SnCoFe2 (100) surface [#216]
functional: DFT (r2SCAN)
surface energy: 1.12 J/m²

calcite-type ScBO3 (01-12) surface
functional: DFT (r2SCAN)
surface energy: 1.13 J/m²

half-Heusler BiNiY (110) surface [#216], without spin polarization
functional: r2SCAN+rVV10
surface energy: 1.41 J/m²

HgCu2Se2S (110) surface [#36]
functional: DFT (r2SCAN)
surface energy: 0.34 J/m²

AlCdAgTe3 (110) surface [#20]
functional: r2SCAN+rVV10
surface energy: 0.35 J/m²

SnTi3O8 (010) surface [#3]
functional: DFT (r2SCAN)
surface energy: 1.33 J/m²

Ga8O18B4 (100) surface [#8]
functional: DFT (r2SCAN)
remark: may be polar
surface energy: 0.92 J/m²

L10 NiFe (001) surface
functional: DFT (r2SCAN)
surface energy: 2.64 J/m²

GaMgAgTe3 (010) surface [#9]
functional: DFT (r2SCAN)
surface energy: 0.27 J/m²

Os2Ge3 (112) surface [#116]
functional: DFT (r2SCAN)
surface energy: 1.91 J/m²

Sr2BaO3 (10-11) surface [#164]
functional: DFT (r2SCAN)
surface energy: 0.70 J/m²

AlFe3Sc2 (0001) surface [#194]
functional: DFT (r2SCAN)
surface energy: 1.99 J/m²

Rh8Ti (211) surface [#139]
functional: DFT (r2SCAN)
surface energy: 2.43 J/m²

CuTbSi2 (170) surface [#63]
functional: DFT (r2SCAN)
surface energy: 1.21 J/m²

Al2ZnAu7 (116) surface [#139]
functional: DFT (r2SCAN)
surface energy: 0.90 J/m²

AlIn2N3 (100) surface [#36]
functional: DFT (r2SCAN)
surface energy: 1.70 J/m²

Co6Si2B [P-62m], (21-30) surface
functional: DFT (r2SCAN)
surface energy: 2.43 J/m²

MoZrO5 (010) surface [#15]
functional: DFT (r2SCAN)
surface energy: 0.53 J/m²

Cu8Ag [I4/mmm], (301) surface
functional: DFT (r2SCAN)
surface energy: 1.43 J/m²

NiErSi (101) surface [#62], without spin polarization
functional: DFT (r2SCAN)
surface energy: 1.27 J/m²

dimorphite (As4S3) [Pnma], (001) surface
functional: r2SCAN+D4
surface energy: 0.17 J/m²

CoScTe [F-43m], (110) surface, no spin
functional: DFT (r2SCAN)
surface energy: 1.26 J/m²

In6Ba (010) surface [#65]
functional: DFT (r2SCAN)
surface energy: 0.33 J/m²

CaSrP2 (10-11) surface [#189]
functional: r2SCAN+rVV10
surface energy: 0.98 J/m²

Hg3BeTe4 [I-42m], (110) surface
functional: r2SCAN+rVV10
surface energy: 0.32 J/m²

Ni9Mg2La (11-26) surface [#166]
functional: DFT (r2SCAN)
surface energy: 1.74 J/m²

TiIrGe [Ima2], (231) surface
functional: DFT (r2SCAN)
surface energy: 1.57 J/m²

C1b CoMnSb (331) surface
functional: DFT (r2SCAN)
surface energy: 1.44 J/m²

InTi2N (0001) surface [#194]
functional: DFT (r2SCAN)
surface energy: 1.92 J/m²

ScBi3O6 (11-20) surface [#148]
functional: DFT (r2SCAN)
surface energy: 0.28 J/m²

Co3Fe5 (310) surface [#229]
functional: DFT (r2SCAN)
surface energy: 2.91 J/m²

Cd3MnS4 [P-43m], (211) surface
functional: DFT (r2SCAN)
surface energy: 0.71 J/m²